Ba2YF7 (Pnma) | r2SCAN meta-GGA | m_e* 0.59 m₀
Tb3SiBr3 (I4132) | r²SCAN+rVV10 | per-atom electron population of the occupied Tb(5d) states 2.1 | terbium 5d band centre (filled states only, Fermi level at zero) -3.02 eV | per-atom electron population of the occupied Si(3p) states 3.1 | silicon 3p band centre (filled states only, Fermi level at zero) -2.33 eV | per-atom electron population of the occupied Br(4p) states 5.3 | bromine 4p band centre (filled states only, Fermi level at zero) -5.94 eV